LDA gives NaLiH₄O₂Cl₂ [Cmcm] (remark: doubtful: it includes the strain energy of another functional's geometry) a ΔH_mix relative to LiH₂OCl (Cmcm) and NaH₂OCl (Cmcm) of 4.910 meV per atom.
LDA gives Na₃LiH₈O₄Cl₄ [C2/m] (remark: doubtful: it includes the strain energy of another functional's geometry) a ΔH_mix relative to LiH₂OCl (Cmcm) and NaH₂OCl (Cmcm) of 2.436 meV per atom.